{"compound": "AlN in the flat-layer P6_3/mmc-type hexagonal structure (planarity imposed), with Li on 4.17% and V on 4.17% of cation sites", "system": "0 GPa, Al44Li2V2N48 quasirandom supercell, single configuration", "method": "r²SCAN", "remark": "not checked against measurements", "energy above the wurtzite phase [meV per formula unit]": 170.3}
{"compound": "α-aluminum oxide", "system": "Cr(Al), 1×10^20 uncharged defects per cm³, each with 3 unpaired electrons", "method": "r2SCAN + T-matrix and Boltzmann transport", "remark": "this method missed its lab check; leaves out scattering by the defect's spin or reorientation", "mode-averaged phonon scattering rate at 2 THz due solely to defect-induced mass disorder [ns⁻¹]": 0.066, "mode-averaged phonon scattering rate at 3 THz due solely to defect-induced mass disorder [ns⁻¹]": 0.40, "mode-averaged phonon scattering rate at 4 THz due solely to defect-induced mass disorder [ns⁻¹]": 1.7, "mode-averaged phonon scattering rate at 6 THz due solely to defect-induced mass disorder [ns⁻¹]": 25, "mode-averaged phonon scattering rate at 8 THz due solely to defect-induced mass disorder [ns⁻¹]": 63, "mode-averaged phonon scattering rate at 12 THz due solely to defect-induced mass disorder [ns⁻¹]": 31}
{"compound": "aqueous [Nb(C6H6O7)(OH)3]", "system": "distorted octahedral, singlet, ligand bound by 1 alcohol O and 2 carboxyl O, protonated at carboxyl O ×2; ligand, in any protonation state: citrate", "method": "ωB97M-V/SMD//B3LYP-D4 with no outer waters", "orbital energy of the HOMO [eV]": -10.204, "lowest unoccupied MO energy (orbital may be spatially diffuse) [eV]": 0.336, "ΔE_solv (continuum model) [kJ/mol]": -155.1, "dipole moment μ [D]": 9.02}
{"compound": "bare Ru(0001) surface", "system": "Co atom (in C5H5Co; bonded to 5 C, and to 3 Ru of the surface) of the adsorbed product of the step Co(C5H5)(CO)* → Co(C5H5)* + CO* (earlier: CoCp(CO)2 dissociates at its bond to CO), surface coverage 0.99 nm⁻²", "method": "RPBE ΔSCF on r2SCAN+rVV10 geometries", "remark": "not checked against measurements; not fully relaxed in its magnetic state; may be in another magnetic state; the product may have lower forms; less sure for a transition metal in a compound", "core-level Co 2p3/2 binding-energy shift (relative to Co bonded to 7 C in gaseous CoCp(CO)2, after adding the adsorbate-free surface's work function) [eV]": -2.99}
{"compound": "rutile stannic oxide", "system": "Ru(Sn), most stable geometry for each charge state", "method": "DD-r2SCAN", "remark": "not checked against measurements", "V_rel (q = 0) [Å^3]": -4.1}
{"compound": "decomposition CH3NCCH2* → CH2CNCH2* + H* over Si-terminated IrSi(011), indexed with b < a < c", "method": "rev-vdW-DF2", "remark": "this method missed its lab check", "energy barrier for the surface reaction from the adsorbed initial state [eV]": 1.40, "transition-state energy referenced to the vapour-phase reactant [eV]": -1.25}
{"compound": "(2×1)-reconstructed Si(100) surface with each dimer atom capped by a single H", "system": "etch step (*O)(*Si)(*SiH)SiH + HCl(g) → (*O)(*SiH)SiHCl + *SiH (HCl breaking the Si-Si back bond; O inserted in one of its back bonds), supercell cross-section 1.18 nm²", "method": "RPBE//r2SCAN+rVV10", "remark": "not checked against measurements", "initial-state adsorption energy E_ad (negative for binding) [eV]": 0.20, "product energy relative to the separated reactants [eV]": -0.42}
{"compound": "polar orthorhombic (Pca21) Hf0.5Zr0.5O2 with Gd on 6.25% of the cation sites and compensating vacancies on 1.56% of the O sites", "system": "clamped to the polar phase's (111) plane at +1% biaxial strain, in its own lowest orientation, one quasi-random Hf15Zr15Gd2O63 cell", "method": "r²SCAN", "remark": "not checked against measurements", "minimum pseudocubic lattice parameter [Å]": 5.094, "intermediate pseudocubic lattice parameter [Å]": 5.129, "longest pseudocubic lattice parameter [Å]": 5.302}